## Ca3AuSi2 (space group P21/c)
r2SCAN meta-GGA results
density of states at the Fermi level with spin-orbit coupling: 0.35 per eV per atom

## RuIrGaAl intermetallic (space group F-43m, no. 216)
r2SCAN meta-GGA results
density of states at the Fermi level with spin-orbit coupling: 0.27 per eV per atom

## Y6Ni2Te (yttrium nickel telluride) (space group Immm, no. 71)
r2SCAN meta-GGA results
density of states at the Fermi level with spin-orbit coupling: 0.79 per eV per atom

## Ba2PdAu4Ge3 (barium palladium gold germanide) (space group P-4m2, no. 115)
r2SCAN meta-GGA results
density of states at the Fermi level with spin-orbit coupling: 0.46 per eV per atom

## La8Pd5Au (space group I-4)
r2SCAN meta-GGA results
density of states at the Fermi level with spin-orbit coupling: 1.02 per eV per atom

## Hf4AgIn (space group Cmmm)
r2SCAN meta-GGA results
density of states at the Fermi level with spin-orbit coupling: 0.69 per eV per atom

## Mg3Pt2Si2 (space group Pbcm)
r2SCAN meta-GGA results
density of states at the Fermi level with spin-orbit coupling: 0.25 per eV per atom
cohesive energy with SOC: 4.24 eV per atom

## Y3AuGa12 intermetallic (space group P4/mmm, no. 123)
r2SCAN meta-GGA results
density of states at the Fermi level with spin-orbit coupling: 0.33 per eV per atom